1. (101) surface of α-cristobalite SiO2 with 4.9 Q³ silanols/nm², band of the symmetric C-H stretch of CH3 bonded to Si (3 modes per cell) at the reacting site before the step O-SiMe3* + SiCl4 → O-SiCl3* + SiMe3Cl (earlier: SiMe3(NMe2) binds at O-H and loses NMe2 as HNMe2), cell covering 1.6 square nanometres: GGA-PBEsol (remark: not checked against measurements; rough, from few k-points) integrated IR absorption intensity per cell, summed over both in-plane polarisations 6.9 km/mol